Calculations on a near-interface Mg_In defect in a-Al2O3/In2O3(001) (bixbyite) (3.8 Å into the bixbyite In2O3 from interface 1) with HSE06 (remark: one site in one model; shallow levels aren't counted) yield a net charge of the most stable defect state at E_F − E_V = 0 in bixbyite In2O3 of 1 e and a charge state of lowest formation energy with E_F at the CBM of In2O3 in the bixbyite structure of -1 e.